Computed values

the (110) ScNiSn surface (#216) (6.5 Å thick layer) was studied in mBEEF, where its electron work function equals 3.93 eV.
Within r2SCAN+SOC, the (100) Zr2TaGe2 surface (#127) (3.5 Å thick layer) is found to have a DOS within ~0.2 eV of EF of 1.252 states/eV per atom.
Within HSE03, a carbon atom occupying a nitrogen lattice site (C_{N}) (site 1 of 4) in InAl2N2As (#8) (1 of 12 replaced) is found to have a DOS within ~0.4 eV of EF of 0.051 states/eV per atom.
Within vdW-DF-cx, SrRh2Ga2 (#70) (remark: doubtful: it includes the strain energy of another functional's geometry) is found to have an E_form of -0.66 eV per atom.
A neutral germanium vacancy defect (Vac_{Ge}) in SnGeBi2Te5 (#160) (36-atom supercell, elemental reference states) was studied in DFT-HSE06 (remark: doubtful: it includes the strain energy of another functional's geometry), where its energy of formation equals 1.36 eV.
Within vdW-DF3-opt2, the (100) surface of BeCd3Te4 (I-42m) (15.7 Å film) is found to have an ionization potential (IP) of 5.58 eV.
Be3HgMgZnTe6 (#8) was studied in MACE-MPA-0 (machine-learned potential), where its E_form equals -0.37 eV per atom.
Within HSE12, CaAu2In (#225) is found to have a DOS within ~0.4 eV of EF of 0.292 states/eV per atom.
The (100) surface of Zr2Pt2Ga (C2/c) (13.3 Å film) was studied in HSEsol, where its DOS within ~0.2 eV of EF equals 0.532 states/eV per atom.
A neutral O interstitial in InAl5P2Sb4 (P1) (36-atom cell, from the pure elements) was studied in DFT-PBEsol, where its energy of formation equals -2.75 eV.
Within DFT-r2SCAN, a tin atom occupying a gallium lattice site (Sn_{Ga}) in ordered In0.25Ga0.75P0.25Sb0.75 (#160) (1 of 12 replaced) is found to have a substitutional energy of 1.06 eV.
Within rev-vdW-DF2, Sc4Co6InGa (P-3m1) is found to have a calculated band gap of 0.00 eV.